Computed values

1. Ni4CoFeS8 (I-4m2, tetragonal): AM05 electronic DOS in a window of about ±0.4 eV centered on the Fermi energy 0.550 states/eV per atom
2. BaNb4O6 (P4/mmm): r2SCAN+SOC electronic DOS in a window of about ±0.4 eV centered on the Fermi energy 0.233 states/eV per atom